Computed values

V_Hf in free-standing monolayer 1T-HfSe₂; rev-vdW-DF2 (remark: a carrier spreads over the cell; one charge is never the lowest in HSE06 (negative U); such values missed their lab check); trap level E_t − E_v (0/-1): 0.49 eV; trap depth E_c − E_t (0/-1): 0.08 eV; absolute (0/-1) transition level (vacuum level = 0): -5.21 eV; trap level E_t − E_v (-1/-2): 0.49 eV; trap depth E_c − E_t (-1/-2): 0.08 eV; absolute (-1/-2) transition level (vacuum level = 0): -5.20 eV